Relaxed structures from a DFT study of Ta on W's site in free-standing monolayer WS2 (2H) under 2% biaxial compression

They can include metastable forms and reference structures, such as a clean host or a free molecule. Learned potentials proposed many of the starting structures, and made any amorphous part.

A slab (S72TaW35, charge +2, net moment 1 μB), relaxed in r2SCAN+rVV10:
108
Lattice="18.6395 0 0 -9.3197 16.1423 0 0 0 19" pbc="T T F"
S 0.004 1.828 7.901
S 3.105 1.793 7.918
S 6.217 1.798 7.912
S 9.323 1.794 7.912
S 12.421 1.795 7.914
S 15.528 1.799 7.916
S -1.559 4.496 7.911
S 1.557 4.504 7.905
S 4.665 4.487 7.911
S 7.767 4.485 7.913
S 10.873 4.487 7.914
S 13.978 4.487 7.915
S -3.107 7.181 7.912
S 0.001 7.179 7.913
S 3.106 7.179 7.913
S 6.214 7.178 7.911
S 9.322 7.174 7.913
S 12.426 7.174 7.913
S -4.655 9.862 7.912
S -1.553 9.866 7.912
S 1.553 9.869 7.912
S 4.658 9.864 7.912
S 7.764 9.861 7.912
S 10.874 9.863 7.914
S -6.206 12.546 7.91
S 6.205 12.549 7.913
S -3.102 12.555 7.913
S 0.003 12.554 7.912
S 3.102 12.554 7.913
S 9.322 12.551 7.915
S -7.736 15.233 7.901
S -4.641 15.24 7.905
S -1.55 15.244 7.913
S 1.551 15.246 7.914
S 4.65 15.244 7.914
S 7.734 15.228 7.896
W 6.218 0.003 9.499
W 9.319 0.001 9.501
W 12.421 0 9.502
W 15.518 0.004 9.501
W -1.561 2.707 9.5
W 1.559 2.726 9.498
W 4.66 2.692 9.498
W 7.772 2.69 9.5
W 10.871 2.694 9.501
W 13.974 2.691 9.501
W -3.109 5.391 9.501
W 0 5.385 9.499
W 3.111 5.384 9.499
W 6.214 5.387 9.499
W 9.319 5.381 9.5
W 12.426 5.383 9.501
W -4.661 8.072 9.501
W -1.552 8.074 9.501
W 1.554 8.079 9.5
W 4.66 8.072 9.5
W 7.767 8.069 9.5
W 10.874 8.071 9.5
W -6.206 10.756 9.5
W -3.104 10.762 9.5
W -0.001 10.762 9.501
W 3.106 10.761 9.501
W 6.21 10.758 9.5
W 9.317 10.758 9.5
W -7.755 13.438 9.499
W -1.547 13.45 9.501
W 4.652 13.448 9.501
W 7.761 13.438 9.5
W -4.657 13.451 9.499
W 1.552 13.453 9.502
W -6.18 16.131 9.498
Ta 9.308 16.137 9.499
S 0.005 1.828 11.097
S 3.105 1.793 11.078
S 6.216 1.798 11.086
S 9.321 1.794 11.089
S 12.421 1.795 11.089
S 15.53 1.799 11.086
S -1.558 4.496 11.089
S 1.558 4.503 11.093
S 4.664 4.486 11.085
S 7.766 4.485 11.086
S 10.872 4.487 11.088
S 13.979 4.487 11.088
S -3.107 7.181 11.089
S 0.002 7.179 11.087
S 3.107 7.178 11.086
S 6.214 7.177 11.088
S 9.321 7.174 11.087
S 12.425 7.175 11.089
S -4.655 9.863 11.089
S -1.553 9.866 11.089
S 1.553 9.868 11.09
S 4.659 9.863 11.088
S 7.765 9.861 11.088
S 10.874 9.864 11.086
S -6.206 12.546 11.089
S 6.206 12.548 11.089
S -3.103 12.556 11.087
S 0.002 12.554 11.09
S 3.102 12.553 11.09
S 9.323 12.551 11.084
S -7.735 15.233 11.096
S -4.642 15.241 11.093
S -1.551 15.245 11.087
S 1.55 15.246 11.09
S 4.651 15.244 11.089
S 7.736 15.228 11.104

A slab (S72TaW35, charge +1), relaxed in r2SCAN+rVV10:
108
Lattice="18.6395 0 0 -9.3197 16.1423 0 0 0 19" pbc="T T F"
S -0.005 1.826 7.904
S 3.114 1.802 7.914
S 6.221 1.793 7.911
S 9.318 1.793 7.912
S 12.425 1.798 7.913
S 15.54 1.79 7.924
S -1.555 4.506 7.904
S 1.561 4.492 7.914
S 4.661 4.485 7.915
S 7.769 4.487 7.913
S 10.876 4.483 7.914
S 13.976 4.484 7.913
S -3.104 7.176 7.914
S -0.001 7.177 7.913
S 3.109 7.181 7.911
S 6.216 7.173 7.913
S 9.318 7.173 7.912
S 12.427 7.178 7.912
S -4.658 9.863 7.912
S -1.551 9.869 7.911
S 1.556 9.864 7.912
S 4.655 9.861 7.91
S 7.767 9.865 7.915
S 10.878 9.86 7.911
S 6.21 12.545 7.913
S 9.317 12.547 7.914
S -6.207 12.551 7.916
S -3.099 12.552 7.909
S -0.002 12.553 7.911
S 3.105 12.555 7.914
S -7.731 15.226 7.893
S -4.652 15.244 7.916
S -1.549 15.246 7.912
S 1.553 15.243 7.913
S 4.641 15.238 7.904
S 7.738 15.235 7.905
W 3.115 0.009 9.5
W 6.22 0 9.499
W 9.323 -0.001 9.499
W 12.424 0.003 9.499
W -1.553 2.733 9.5
W 1.564 2.699 9.5
W 4.67 2.688 9.5
W 7.769 2.694 9.499
W 10.869 2.688 9.499
W 13.983 2.69 9.499
W 0.001 5.384 9.499
W 3.109 5.394 9.499
W 6.214 5.381 9.499
W 9.323 5.38 9.499
W 12.427 5.386 9.499
W 15.53 5.381 9.499
W -4.656 8.071 9.499
W -1.552 8.079 9.499
W 1.553 8.072 9.499
W 4.663 8.071 9.499
W 7.767 8.071 9.499
W 10.871 8.069 9.499
W -6.209 10.757 9.499
W -3.106 10.761 9.499
W 0.004 10.76 9.499
W 3.106 10.762 9.499
W 6.204 10.754 9.499
W 9.328 10.756 9.499
W -4.645 13.445 9.499
W 1.548 13.448 9.499
W 7.763 13.438 9.5
W 10.872 13.442 9.5
W -1.552 13.453 9.499
W 4.659 13.452 9.499
Ta -9.3 16.133 9.5
W 6.176 16.123 9.5
S -0.005 1.826 11.096
S 3.114 1.802 11.086
S 6.222 1.792 11.087
S 9.318 1.793 11.086
S 12.425 1.798 11.085
S 15.54 1.79 11.075
S -1.555 4.506 11.095
S 1.561 4.493 11.085
S 4.661 4.485 11.084
S 7.769 4.487 11.085
S 10.876 4.483 11.084
S 13.976 4.484 11.085
S -3.104 7.177 11.084
S -0.001 7.178 11.085
S 3.108 7.182 11.088
S 6.216 7.173 11.086
S 9.319 7.172 11.086
S 12.427 7.178 11.086
S -4.658 9.862 11.086
S -1.551 9.869 11.086
S 1.556 9.864 11.086
S 4.655 9.861 11.088
S 7.767 9.865 11.083
S 10.879 9.859 11.087
S 6.209 12.545 11.086
S 9.317 12.547 11.086
S -6.206 12.551 11.083
S -3.099 12.551 11.088
S -0.002 12.552 11.086
S 3.104 12.555 11.084
S -7.731 15.226 11.107
S -4.652 15.244 11.083
S -1.549 15.246 11.086
S 1.553 15.243 11.084
S 4.64 15.238 11.095
S 7.737 15.235 11.095

A slab (S72TaW35, charge +1, net moment 2 μB), relaxed in r2SCAN+rVV10:
108
Lattice="18.6395 0 0 -9.3197 16.1423 0 0 0 19" pbc="T T F"
S 0 1.827 7.9
S 3.11 1.795 7.918
S 6.217 1.794 7.915
S 9.32 1.793 7.914
S 12.424 1.794 7.914
S 15.531 1.795 7.918
S -1.556 4.496 7.911
S 1.558 4.495 7.912
S 4.663 4.486 7.915
S 7.768 4.484 7.915
S 10.873 4.484 7.915
S 13.978 4.486 7.915
S -3.106 7.178 7.914
S 0.001 7.178 7.914
S 3.108 7.177 7.914
S 6.214 7.174 7.915
S 9.32 7.173 7.915
S 12.427 7.174 7.914
S -4.656 9.862 7.914
S -1.552 9.865 7.913
S 1.553 9.865 7.913
S 4.658 9.862 7.914
S 7.766 9.861 7.915
S 10.874 9.861 7.915
S -6.204 12.545 7.912
S 6.205 12.545 7.911
S -3.103 12.553 7.914
S 0.001 12.553 7.913
S 3.104 12.553 7.914
S 9.321 12.551 7.918
S -7.736 15.227 7.899
S -4.647 15.242 7.912
S -1.55 15.244 7.914
S 1.55 15.244 7.914
S 4.648 15.242 7.911
S 7.738 15.228 7.9
Ta 0.002 -0.001 9.5
W 6.22 -0.002 9.501
W 9.32 -0.001 9.501
W 12.421 -0.001 9.5
W -1.56 2.71 9.5
W 1.561 2.708 9.5
W 4.663 2.692 9.501
W 7.769 2.69 9.501
W 10.871 2.69 9.501
W 13.977 2.692 9.5
W -3.108 5.386 9.5
W 0 5.385 9.501
W 3.109 5.386 9.501
W 6.215 5.382 9.502
W 9.32 5.38 9.501
W 12.426 5.382 9.501
W -4.659 8.071 9.501
W -1.553 8.074 9.501
W 1.554 8.074 9.501
W 4.66 8.071 9.501
W 7.766 8.069 9.501
W 10.875 8.069 9.501
W -6.209 10.756 9.501
W -3.103 10.76 9.501
W 0 10.761 9.501
W 3.105 10.759 9.501
W 6.21 10.756 9.501
W 9.32 10.757 9.501
W -7.753 13.435 9.5
W -4.655 13.449 9.501
W -1.55 13.45 9.501
W 1.551 13.45 9.501
W 4.656 13.449 9.5
W 7.754 13.436 9.5
W -6.193 16.139 9.5
W 6.193 16.138 9.5
S 0 1.827 11.1
S 3.11 1.795 11.083
S 6.217 1.794 11.087
S 9.32 1.793 11.088
S 12.424 1.794 11.086
S 15.531 1.794 11.082
S -1.556 4.495 11.09
S 1.557 4.495 11.089
S 4.662 4.486 11.087
S 7.768 4.484 11.088
S 10.873 4.484 11.087
S 13.978 4.485 11.087
S -3.106 7.177 11.087
S 0.001 7.178 11.087
S 3.107 7.177 11.088
S 6.214 7.174 11.088
S 9.32 7.173 11.087
S 12.427 7.174 11.088
S -4.656 9.862 11.088
S -1.552 9.865 11.088
S 1.553 9.865 11.088
S 4.658 9.863 11.088
S 7.766 9.861 11.087
S 10.874 9.861 11.087
S -6.204 12.546 11.089
S 6.205 12.546 11.089
S -3.103 12.553 11.087
S 0.001 12.553 11.088
S 3.104 12.553 11.087
S 9.32 12.552 11.083
S -7.737 15.228 11.101
S -4.648 15.242 11.089
S -1.55 15.243 11.088
S 1.551 15.244 11.087
S 4.648 15.242 11.089
S 7.738 15.228 11.099

A slab (S72TaW35, net moment 1 μB), relaxed in r2SCAN+rVV10:
108
Lattice="18.6395 0 0 -9.3197 16.1423 0 0 0 19" pbc="T T F"
S -0.002 1.825 7.903
S 3.111 1.798 7.916
S 6.218 1.793 7.914
S 9.319 1.792 7.914
S 12.425 1.795 7.915
S 15.536 1.792 7.923
S -1.556 4.5 7.908
S 1.559 4.492 7.914
S 4.661 4.484 7.916
S 7.768 4.485 7.915
S 10.874 4.483 7.916
S 13.978 4.484 7.915
S -3.105 7.177 7.915
S 0 7.177 7.915
S 3.107 7.179 7.913
S 6.215 7.174 7.915
S 9.319 7.172 7.915
S 12.427 7.175 7.914
S -4.657 9.862 7.914
S -1.552 9.867 7.913
S 1.554 9.864 7.914
S 4.656 9.861 7.913
S 7.766 9.863 7.916
S 10.877 9.861 7.914
S -6.208 12.549 7.917
S 6.209 12.547 7.915
S 9.319 12.548 7.916
S -3.101 12.552 7.913
S -0.001 12.552 7.913
S 3.104 12.553 7.915
S -7.734 15.227 7.894
S -4.651 15.243 7.916
S -1.55 15.244 7.914
S 1.552 15.243 7.915
S 4.645 15.239 7.908
S 7.737 15.232 7.903
W 3.118 0.002 9.5
W 6.219 -0.001 9.5
W 12.423 0 9.5
W -1.556 2.722 9.5
W 1.563 2.702 9.5
W 4.666 2.688 9.5
W 7.768 2.691 9.5
W 10.871 2.688 9.5
W 13.979 2.69 9.5
W -3.108 5.384 9.5
W 0 5.384 9.5
W 3.108 5.39 9.5
W 6.214 5.381 9.5
W 9.321 5.38 9.5
W 12.427 5.384 9.5
W -4.658 8.071 9.5
W -1.552 8.076 9.5
W 1.554 8.073 9.5
W 4.66 8.071 9.5
W 7.767 8.07 9.5
W 10.873 8.069 9.5
W -6.208 10.756 9.5
W -3.105 10.76 9.5
W 0.001 10.76 9.5
W 3.106 10.76 9.5
W 6.206 10.755 9.5
W 9.324 10.757 9.5
W -4.65 13.447 9.5
W 1.55 13.448 9.5
W 4.656 13.45 9.5
W 7.763 13.438 9.5
W 10.874 13.441 9.5
W -1.551 13.451 9.5
Ta -9.306 16.134 9.5
W 0.001 16.14 9.5
W 6.185 16.128 9.5
S -0.002 1.825 11.097
S 3.111 1.798 11.083
S 6.218 1.793 11.086
S 9.319 1.792 11.086
S 12.425 1.795 11.085
S 15.536 1.792 11.077
S -1.556 4.5 11.092
S 1.559 4.492 11.086
S 4.661 4.484 11.084
S 7.767 4.485 11.085
S 10.874 4.483 11.084
S 13.978 4.484 11.085
S -3.105 7.177 11.085
S 0 7.177 11.085
S 3.107 7.179 11.087
S 6.215 7.174 11.085
S 9.32 7.172 11.085
S 12.427 7.175 11.086
S -4.657 9.862 11.086
S -1.552 9.866 11.086
S 1.554 9.864 11.086
S 4.656 9.861 11.087
S 7.766 9.863 11.084
S 10.877 9.861 11.086
S -6.208 12.549 11.084
S 6.209 12.547 11.085
S 9.319 12.548 11.085
S -3.101 12.552 11.087
S -0.001 12.552 11.086
S 3.104 12.553 11.085
S -7.734 15.227 11.106
S -4.651 15.243 11.084
S -1.55 15.244 11.086
S 1.552 15.243 11.085
S 4.645 15.239 11.092
S 7.738 15.232 11.097

A slab (S72TaW35, charge +1, net moment 2 μB), relaxed in HSE06:
108
Lattice="18.5744 0 0 -9.2872 16.0859 0 0 0 19" pbc="T T F"
S 0 1.824 7.905
S 3.1 1.789 7.923
S 6.195 1.788 7.918
S 9.287 1.787 7.916
S 12.38 1.788 7.917
S 15.477 1.789 7.923
S -1.551 4.482 7.914
S 1.552 4.48 7.916
S 4.646 4.471 7.919
S 7.74 4.469 7.918
S 10.834 4.469 7.918
S 13.928 4.471 7.918
S 6.191 7.149 7.917
S 9.287 7.148 7.918
S 12.383 7.149 7.916
S -3.096 7.153 7.917
S 0.001 7.153 7.918
S 3.096 7.152 7.917
S -4.641 9.828 7.917
S -1.546 9.831 7.916
S 1.547 9.83 7.916
S 4.641 9.828 7.917
S 7.738 9.826 7.918
S 10.836 9.827 7.918
S -6.183 12.502 7.915
S -3.093 12.509 7.917
S 0 12.509 7.915
S 3.093 12.509 7.917
S 6.184 12.502 7.915
S 9.288 12.507 7.922
S -7.706 15.174 7.901
S -4.631 15.19 7.916
S -1.544 15.19 7.917
S 1.544 15.191 7.917
S 4.63 15.188 7.913
S 7.709 15.175 7.905
W 6.199 -0.001 9.499
W 9.287 0 9.498
W 12.378 -0.001 9.498
W -1.556 2.706 9.499
W 1.556 2.699 9.5
W 4.648 2.683 9.5
W 7.742 2.681 9.499
W 10.833 2.681 9.498
W 13.927 2.683 9.498
W -3.098 5.367 9.499
W 0 5.367 9.5
W 3.098 5.368 9.5
W 6.193 5.364 9.5
W 9.287 5.362 9.499
W 12.382 5.365 9.498
W -4.644 8.043 9.499
W -1.548 8.046 9.499
W 1.549 8.046 9.499
W 4.643 8.043 9.499
W 7.738 8.04 9.499
W 10.836 8.04 9.499
W -6.187 10.719 9.499
W -3.093 10.722 9.498
W 0 10.724 9.498
W 3.093 10.722 9.499
W 6.187 10.719 9.499
W 9.287 10.719 9.499
W -7.727 13.388 9.5
W -4.639 13.402 9.499
W -1.544 13.403 9.498
W 1.545 13.403 9.498
W 4.639 13.402 9.498
W 7.727 13.388 9.499
Ta -9.279 16.083 9.5
W -6.171 16.083 9.5
W 6.166 16.08 9.499
S -0.001 1.824 11.095
S 3.1 1.789 11.078
S 6.196 1.788 11.081
S 9.288 1.787 11.081
S 12.379 1.788 11.079
S 15.476 1.788 11.075
S -1.552 4.482 11.085
S 1.552 4.48 11.084
S 4.647 4.471 11.081
S 7.741 4.469 11.08
S 10.834 4.469 11.079
S 13.928 4.471 11.08
S 6.191 7.149 11.081
S 9.288 7.148 11.08
S 12.383 7.149 11.081
S -3.097 7.153 11.08
S 0 7.154 11.081
S 3.096 7.153 11.082
S -4.64 9.828 11.081
S -1.546 9.831 11.081
S 1.547 9.831 11.081
S 4.641 9.828 11.081
S 7.738 9.826 11.08
S 10.836 9.826 11.08
S -6.182 12.501 11.083
S -3.092 12.509 11.08
S 0.001 12.51 11.081
S 3.092 12.509 11.08
S 6.183 12.502 11.083
S 9.288 12.507 11.077
S -7.706 15.173 11.099
S -4.63 15.189 11.083
S -1.544 15.19 11.081
S 1.545 15.191 11.08
S 4.629 15.188 11.084
S 7.708 15.175 11.094

A slab (S72TaW35, net moment 1 μB), relaxed in HSE06:
108
Lattice="18.5744 0 0 -9.2872 16.0859 0 0 0 19" pbc="T T F"
S -0.004 1.823 7.911
S 3.103 1.792 7.92
S 6.197 1.787 7.918
S 9.286 1.787 7.919
S 12.381 1.789 7.919
S 15.483 1.785 7.931
S -1.551 4.49 7.91
S 1.554 4.477 7.919
S 4.645 4.47 7.921
S 7.74 4.469 7.919
S 10.835 4.468 7.92
S 13.928 4.469 7.919
S 6.192 7.149 7.919
S 9.287 7.148 7.919
S -3.096 7.153 7.92
S 0.001 7.154 7.92
S 3.097 7.154 7.917
S 12.383 7.15 7.919
S -4.641 9.829 7.918
S -1.547 9.832 7.918
S 1.548 9.83 7.919
S 4.64 9.827 7.917
S 7.738 9.828 7.921
S 10.838 9.826 7.919
S -6.186 12.504 7.921
S -3.092 12.509 7.918
S -0.001 12.509 7.918
S 3.092 12.508 7.919
S 6.187 12.502 7.919
S 9.287 12.503 7.92
S -7.703 15.172 7.893
S -4.635 15.191 7.921
S -1.545 15.191 7.918
S 1.544 15.19 7.92
S 4.623 15.184 7.91
S 7.707 15.178 7.912
W 3.107 0.005 9.5
W 6.199 -0.001 9.5
W 9.286 0 9.5
W 12.379 0 9.5
W -1.55 2.725 9.5
W 1.561 2.692 9.5
W 4.651 2.681 9.5
W 7.741 2.683 9.5
W 10.833 2.679 9.5
W 13.929 2.682 9.5
W -3.097 5.365 9.5
W -0.001 5.367 9.5
W 3.098 5.372 9.5
W 6.193 5.363 9.5
W 9.288 5.362 9.5
W 12.383 5.365 9.5
W -4.644 8.044 9.5
W -1.547 8.048 9.5
W 1.549 8.045 9.5
W 4.644 8.043 9.5
W 7.74 8.041 9.5
W 10.835 8.04 9.5
W -6.187 10.718 9.5
W -3.094 10.723 9.5
W 0 10.724 9.5
W 3.095 10.722 9.5
W 6.184 10.717 9.5
W 9.291 10.718 9.5
W -4.635 13.4 9.5
W -1.546 13.404 9.5
W 1.544 13.401 9.5
W 4.639 13.403 9.5
W 7.736 13.388 9.5
W 10.836 13.393 9.5
Ta -9.259 16.07 9.5
W 6.152 16.065 9.5
S -0.004 1.823 11.088
S 3.103 1.792 11.08
S 6.197 1.787 11.081
S 9.286 1.787 11.081
S 12.381 1.789 11.08
S 15.483 1.785 11.069
S -1.551 4.49 11.09
S 1.554 4.477 11.081
S 4.645 4.47 11.079
S 7.74 4.469 11.081
S 10.835 4.468 11.079
S 13.928 4.469 11.08
S 6.192 7.149 11.08
S 9.287 7.148 11.081
S -3.096 7.153 11.08
S 0.001 7.154 11.08
S 3.097 7.154 11.083
S 12.383 7.15 11.081
S -4.641 9.829 11.081
S -1.547 9.832 11.082
S 1.548 9.83 11.081
S 4.64 9.827 11.083
S 7.738 9.828 11.079
S 10.838 9.826 11.081
S -6.186 12.504 11.079
S -3.092 12.509 11.082
S -0.001 12.509 11.082
S 3.092 12.508 11.08
S 6.186 12.502 11.08
S 9.287 12.503 11.08
S -7.703 15.171 11.107
S -4.635 15.191 11.079
S -1.545 15.191 11.081
S 1.545 15.19 11.079
S 4.623 15.184 11.09
S 7.707 15.178 11.088

A slab (S72TaW35, charge +2, net moment 1 μB), relaxed in HSE06:
108
Lattice="18.5744 0 0 -9.2872 16.0859 0 0 0 19" pbc="T T F"
S -0.005 1.825 7.913
S 3.103 1.791 7.919
S 6.198 1.788 7.917
S 9.287 1.787 7.915
S 12.38 1.79 7.917
S 15.484 1.784 7.93
S -1.551 4.494 7.906
S 1.555 4.48 7.916
S 4.647 4.47 7.919
S 7.741 4.469 7.917
S 10.835 4.468 7.918
S 13.927 4.47 7.917
S 6.193 7.148 7.916
S 9.287 7.147 7.917
S 12.383 7.15 7.915
S -3.096 7.153 7.918
S 0.001 7.154 7.918
S 3.097 7.154 7.915
S -4.641 9.828 7.916
S -1.547 9.832 7.915
S 1.547 9.83 7.916
S 4.64 9.826 7.915
S 7.739 9.826 7.918
S 10.838 9.824 7.917
S -6.183 12.501 7.918
S -3.091 12.508 7.916
S -0.001 12.509 7.915
S 3.092 12.508 7.918
S 6.184 12.499 7.916
S 9.287 12.503 7.919
S -7.7 15.169 7.894
S -4.631 15.19 7.918
S -1.544 15.191 7.916
S 1.544 15.19 7.918
S 4.62 15.182 7.906
S 7.705 15.178 7.913
W 3.113 0.004 9.5
W 6.2 0 9.5
W 9.286 0.001 9.499
W 12.379 0.001 9.499
W -1.551 2.734 9.5
W 1.56 2.697 9.5
W 4.651 2.681 9.5
W 7.743 2.682 9.5
W 10.831 2.679 9.499
W 13.93 2.681 9.499
W -3.099 5.364 9.5
W 0 5.366 9.5
W 3.099 5.371 9.5
W 6.194 5.364 9.5
W 9.288 5.361 9.499
W 12.383 5.366 9.499
W -4.645 8.043 9.5
W -1.547 8.049 9.5
W 1.55 8.046 9.5
W 4.645 8.042 9.499
W 7.739 8.04 9.499
W 10.836 8.039 9.499
W -6.187 10.717 9.5
W -3.093 10.722 9.5
W 0.001 10.723 9.499
W 3.094 10.72 9.499
W 6.185 10.716 9.499
W 9.291 10.717 9.5
W -4.635 13.4 9.5
W -1.545 13.403 9.5
W 1.542 13.401 9.499
W 4.64 13.403 9.499
W 7.732 13.386 9.5
W 10.84 13.387 9.5
Ta -9.256 16.068 9.5
W 6.145 16.062 9.499
S -0.005 1.825 11.087
S 3.103 1.791 11.081
S 6.198 1.788 11.083
S 9.287 1.787 11.084
S 12.38 1.789 11.082
S 15.484 1.784 11.069
S -1.551 4.494 11.093
S 1.555 4.48 11.084
S 4.647 4.471 11.081
S 7.741 4.469 11.082
S 10.835 4.468 11.081
S 13.927 4.47 11.082
S 6.193 7.148 11.083
S 9.287 7.147 11.082
S 12.383 7.15 11.084
S -3.096 7.153 11.081
S 0.001 7.154 11.081
S 3.097 7.154 11.084
S -4.64 9.827 11.083
S -1.546 9.832 11.084
S 1.547 9.83 11.083
S 4.64 9.826 11.084
S 7.739 9.826 11.081
S 10.838 9.824 11.083
S -6.183 12.501 11.082
S -3.091 12.508 11.084
S -0.001 12.509 11.084
S 3.092 12.508 11.081
S 6.184 12.499 11.083
S 9.287 12.503 11.081
S -7.7 15.169 11.106
S -4.631 15.19 11.082
S -1.544 15.191 11.083
S 1.544 15.19 11.081
S 4.62 15.182 11.093
S 7.704 15.177 11.087

A slab (S72TaW35, charge -1), relaxed in r2SCAN+rVV10:
108
Lattice="18.6395 0 0 -9.3197 16.1423 0 0 0 19" pbc="T T F"
S 0.001 1.824 7.899
S 3.109 1.794 7.917
S 6.215 1.793 7.914
S 9.32 1.793 7.915
S 12.426 1.793 7.916
S 15.532 1.794 7.919
S -1.556 4.492 7.913
S 1.556 4.492 7.913
S 4.66 4.485 7.914
S 7.767 4.484 7.914
S 10.873 4.484 7.915
S 13.979 4.485 7.915
S -3.106 7.177 7.913
S 0 7.177 7.913
S 3.106 7.177 7.913
S 6.212 7.175 7.915
S 9.319 7.174 7.915
S 12.427 7.175 7.914
S -4.657 9.863 7.913
S -1.552 9.865 7.913
S 1.553 9.865 7.914
S 4.657 9.864 7.914
S 7.765 9.864 7.915
S 10.874 9.864 7.915
S -6.207 12.548 7.914
S 6.207 12.549 7.915
S -3.103 12.553 7.914
S 0.001 12.554 7.914
S 3.105 12.554 7.915
S 9.32 12.553 7.918
S -7.738 15.229 7.899
S -4.65 15.242 7.913
S -1.55 15.243 7.913
S 1.552 15.243 7.914
S 4.652 15.243 7.915
S 7.74 15.23 7.9
Ta 0.001 0 9.5
W -1.558 2.703 9.499
W 1.559 2.703 9.499
W 4.662 2.691 9.498
W 7.768 2.69 9.499
W 10.873 2.69 9.499
W 13.978 2.691 9.5
W -3.107 5.387 9.499
W 0 5.386 9.499
W 3.107 5.386 9.499
W 6.213 5.381 9.499
W 9.32 5.381 9.499
W 12.426 5.381 9.499
W -4.659 8.072 9.499
W -1.553 8.073 9.499
W 1.553 8.073 9.499
W 4.658 8.072 9.499
W 7.766 8.07 9.499
W 10.873 8.07 9.499
W -6.208 10.758 9.499
W -3.104 10.76 9.499
W 0 10.761 9.499
W 3.104 10.761 9.5
W 6.208 10.758 9.5
W 9.319 10.759 9.5
W -7.758 13.441 9.5
W -4.654 13.448 9.499
W -1.551 13.45 9.499
W 1.552 13.45 9.5
W 4.655 13.449 9.5
W 7.759 13.441 9.501
W -6.198 16.14 9.499
W -3.1 16.139 9.499
W 0.001 16.14 9.499
W 3.102 16.14 9.5
W 6.2 16.141 9.501
S 0.001 1.825 11.1
S 3.109 1.794 11.08
S 6.215 1.793 11.083
S 9.32 1.793 11.083
S 12.425 1.793 11.084
S 15.532 1.795 11.081
S -1.556 4.492 11.085
S 1.556 4.492 11.084
S 4.66 4.485 11.083
S 7.766 4.484 11.083
S 10.873 4.484 11.083
S 13.979 4.486 11.083
S -3.106 7.177 11.084
S 0 7.177 11.084
S 3.106 7.177 11.084
S 6.212 7.174 11.083
S 9.32 7.174 11.083
S 12.427 7.175 11.083
S -4.657 9.863 11.084
S -1.552 9.865 11.084
S 1.552 9.865 11.084
S 4.657 9.863 11.085
S 7.765 9.863 11.084
S 10.874 9.863 11.083
S -6.206 12.548 11.085
S 6.207 12.549 11.086
S -3.103 12.553 11.084
S 0.001 12.553 11.085
S 3.104 12.553 11.085
S 9.32 12.553 11.082
S -7.737 15.229 11.1
S -4.65 15.243 11.085
S -1.55 15.243 11.084
S 1.551 15.243 11.085
S 4.652 15.244 11.086
S 7.741 15.23 11.101

A slab (S72TaW35, charge -1), relaxed in HSE06:
108
Lattice="18.5744 0 0 -9.2872 16.0859 0 0 0 19" pbc="T T F"
S 0.001 1.821 7.903
S 3.098 1.788 7.924
S 6.193 1.787 7.921
S 9.287 1.787 7.92
S 12.381 1.787 7.919
S 15.477 1.789 7.923
S -1.55 4.477 7.919
S 1.551 4.476 7.92
S 4.644 4.47 7.921
S 7.739 4.468 7.921
S 10.835 4.469 7.92
S 13.93 4.47 7.92
S 6.191 7.149 7.921
S 9.287 7.149 7.921
S 12.383 7.15 7.92
S -3.095 7.153 7.919
S 0 7.152 7.919
S 3.096 7.152 7.92
S -4.641 9.829 7.919
S -1.547 9.831 7.919
S 1.547 9.83 7.919
S 4.641 9.829 7.919
S 7.738 9.829 7.921
S 10.836 9.829 7.921
S -6.185 12.505 7.92
S -3.093 12.509 7.919
S 0 12.51 7.919
S 3.093 12.509 7.919
S 6.186 12.505 7.919
S 9.288 12.509 7.923
S -7.709 15.175 7.903
S -4.634 15.19 7.92
S -1.545 15.19 7.919
S 1.545 15.19 7.918
S 4.635 15.19 7.918
S 7.711 15.175 7.902
Ta 0 0 9.5
W 3.111 -0.001 9.501
W 9.288 -0.002 9.499
W 15.464 -0.001 9.499
W -1.554 2.694 9.499
W 1.555 2.694 9.501
W 4.646 2.682 9.501
W 7.741 2.681 9.5
W 10.834 2.681 9.499
W 13.929 2.682 9.499
W -3.097 5.368 9.499
W 0 5.368 9.5
W 3.097 5.368 9.501
W 6.192 5.363 9.501
W 9.287 5.362 9.5
W 12.383 5.363 9.499
W -4.642 8.044 9.499
W -1.547 8.045 9.5
W 1.548 8.045 9.5
W 4.642 8.044 9.5
W 7.739 8.042 9.5
W 10.836 8.042 9.5
W -6.187 10.72 9.5
W -3.093 10.723 9.5
W 0 10.724 9.499
W 3.094 10.723 9.499
W 6.187 10.72 9.5
W 9.287 10.721 9.5
W -7.731 13.392 9.5
W -4.638 13.402 9.5
W -1.545 13.403 9.5
W 1.546 13.403 9.499
W 4.639 13.402 9.499
W 7.732 13.392 9.5
W -3.089 16.083 9.5
W 3.09 16.083 9.499
S 0 1.821 11.097
S 3.098 1.788 11.077
S 6.194 1.787 11.08
S 9.288 1.787 11.079
S 12.382 1.787 11.078
S 15.477 1.788 11.075
S -1.551 4.477 11.08
S 1.55 4.476 11.081
S 4.644 4.47 11.08
S 7.74 4.468 11.08
S 10.835 4.468 11.079
S 13.93 4.47 11.078
S 6.191 7.15 11.08
S 9.287 7.149 11.079
S 12.384 7.149 11.079
S -3.095 7.152 11.08
S 0 7.152 11.08
S 3.095 7.152 11.081
S -4.64 9.829 11.08
S -1.546 9.831 11.08
S 1.547 9.831 11.08
S 4.641 9.829 11.08
S 7.738 9.829 11.079
S 10.836 9.829 11.079
S -6.185 12.504 11.081
S -3.092 12.509 11.08
S 0.001 12.51 11.08
S 3.093 12.51 11.08
S 6.185 12.505 11.08
S 9.287 12.509 11.077
S -7.71 15.175 11.098
S -4.634 15.19 11.081
S -1.544 15.19 11.08
S 1.546 15.19 11.079
S 4.635 15.19 11.08
S 7.71 15.175 11.096
